optB88-vdW//rev-vdW-DF2 predicts that the reaction BHF* → BH* + F* on Ir(100) (remark: not checked against measurements) has a reaction energy with each species adsorbed separately of 0.03 eV. r²SCAN+rVV10//rev-vdW-DF2 gives the dissociation of adsorbed N2O into adsorbed N2 and O on O-precovered Ru(0001) (9.8 O atoms per nm²) (supercell area of 1.02 nm²) (remark: not checked against measurements) a reaction energy with each species adsorbed separately of -2.40 eV. rev-vdW-DF2 gives the reaction Al(CH3)3Br* → Al(CH3)2Br* + CH3* on Al-terminated D023-ZrAl3(110) (remark: this method puts whole depositions too far uphill) a reaction energy with each species adsorbed separately of -0.67 eV. rev-vdW-DF2 predicts that the reaction Hf(N(CH3)2)3(NH2)(Cp)* → Hf(HN(CH3)2)(N(CH3)2)2Cp(NH)* on Hf/N-terminated HfN(100) (remark: this method puts whole depositions too far uphill) has a reaction energy with each species adsorbed separately of 0.04 eV.